First-principles data

When an O atom (of a hydroxyl; neighbours Zn at 2.03 Å (which has 4 O), Zn at 2.07 Å (4 O), In at 2.33 Å (6 O); H at 0.965 Å; 0.97 Å from the defect) at interstitial H (charge +1; as a hydroxyl; nearest metals Zn at 2.6 Å, Zn at 2.6 Å, Zn at 2.7 Å, In at 2.9 Å and Ga at 3.1 Å) in amorphous InGaZnO4 cooled from the melt at 270 K/ps is calculated with DFT-r2SCAN (remark: such values missed their lab check; a learned potential made the glass), the C_Q (e²qQ/h) of ¹⁷O is -6.98 MHz and the quadrupolar asymmetry is 0.38.